Calculated properties

Calculations on the (001) face of clinocervantite (SbO2) (t_film = 6.5 Å) with r2SCAN meta-GGA yield a γ_surf of 1.8 J m-2.

With DFT (PBEsol), we obtain for the (11-20) face of MoGeC2 (P3m1) (t_film = 6.4 Å) a γ_surf of 2.0 J m-2.

With DFT-LDA, we obtain for the (001) face of α-cristobalite SiO2 (t_film = 5.3 Å) (remark: doubtful: it includes the strain energy of another functional's geometry) a γ_surf of 2.1 J m-2. Measurements on SiO2 (amorphous) find a mean surface energy of 0.26 J/m² (siloxane (Si-O-Si) surface).

With r²SCAN+D4, we obtain for the (10-11) face of Al (R-3m) (t_film = 5.8 Å) (remark: doubtful: it includes the strain energy of another functional's geometry) a γ_surf of 0.8 J m-2. As measured, Al (Fm-3m) has a mean surface energy of 0.98 J/m² (crystal-vapor).

With r²SCAN+SOC, we obtain for the (001) surface of Cu2Sb (P4/nmm) (18.4 Å film) (remark: doubtful: it includes the strain energy of another functional's geometry) a γ_surf of 0.6 J m-2.

Calculations on the (010) face of Cd2ZnS2Se (Imm2) (t_film = 18.2 Å) with PBEsol+D3(BJ) (remark: doubtful: it includes the strain energy of another functional's geometry) yield a γ_surf of 0.8 J m-2.

Calculations on the (010) face of TiSiO4 (Pmc21) (t_film = 15.3 Å) with DFT-LDA (remark: doubtful: it includes the strain energy of another functional's geometry) yield a γ_surf of 1.6 J m-2.

Calculations on the (010) face of GaAl2P3 (Cc) (t_film = 5.8 Å) with SevenNet-l3i5+D3(BJ) (machine-learned potential) yield a γ_surf of 1.1 J m-2.

Calculations on the (100) face of ordered Hf0.5Zr0.5Se2 (I-4m2) (t_film = 7.9 Å) with PET-OMat-S (machine-learned potential) (remark: doubtful: the cell's symmetry or starting geometry may have kept it from a lower structure) yield a γ_surf of 0.3 J m-2.

With DFT (PBEsol), we obtain for the (111) face of simple cubic Ge (t_film = 4.6 Å) a γ_surf of 0.8 J m-2. In the lab, Ge (Fd-3m) shows a surface energy of 1.06 J/m² ((111) face).

With SevenNet-l3i5 (machine-learned potential), we obtain for the (001) surface of PtCu4 (Immm) (19.5 Å film) a γ_surf of 1.8 J m-2.

Calculations on the (001) face of Al2Si2O7 (C2/c) (t_film = 4.4 Å) with optB88-vdW (remark: doubtful: it includes the strain energy of another functional's geometry) yield a γ_surf of 1.6 J m-2.

With DFT (PBEsol), we obtain for the (10-11) face of Sc2O3 (R-3c) (t_film = 4.4 Å) a γ_surf of 1.5 J m-2.

Calculations on the (001) face of baddeleyite-type HfO2 (t_film = 5.2 Å) with DFT-LDA (remark: doubtful: it includes the strain energy of another functional's geometry) yield a γ_surf of 1.7 J m-2.

Calculations on the (001) face of bcc Fe (t_film = 14.2 Å) with EAM (force field) yield a γ_surf of 1.7 J m-2. In the lab, Fe (Im-3m) shows a mean surface energy of 2.1 J/m² (generally measured just below the melting point).

Calculations on the (110) surface of chalcopyrite CuGaSe2 (I-42d) (8.0 Å film) with PBEsol+U (remark: doubtful: it includes the strain energy of another functional's geometry) yield a γ_surf of 0.4 J m-2.

With r²SCAN+rVV10+SOC, we obtain for the (11-20) face of hexagonal WSi2 (t_film = 7.6 Å) a γ_surf of 2.4 J m-2.

With MACE-MPA-0 (machine-learned potential), we obtain for the (110) surface of CsSrCl3 (Cmcm) (12.4 Å film) a γ_surf of 0.3 J m-2.

Calculations on the (001) surface of ZnBi (Pbca) (8.3 Å film) with DFT-LDA yield a γ_surf of 0.3 J m-2.

With DFT-LDA, we obtain for the (100) surface of SrRu2As2 (I4/mmm) (4.2 Å film) (remark: doubtful: it includes the strain energy of another functional's geometry) a γ_surf of 1.6 J m-2.

With DFT-LDA, we obtain for the (100) face of V3B4 (Immm) (t_film = 5.9 Å) (remark: doubtful: it includes the strain energy of another functional's geometry) a γ_surf of 4.5 J m-2.

With DFT (PBE), we obtain for the (11-20) face of ordered In0.6Ga0.4As0.6Sb0.4 (R3m) (t_film = 4.4 Å) a γ_surf of 0.3 J m-2.

With MACE-MPA-0+D3(BJ) (machine-learned potential), we obtain for the (100) face of Cu3In2AlO6 (C2/m) (t_film = 14.3 Å) a γ_surf of 1.9 J m-2.

With DFT (PBEsol), we obtain for the (110) face of CoNiIn2 (P4/mmm) (t_film = 4.4 Å) a γ_surf of 1.2 J m-2.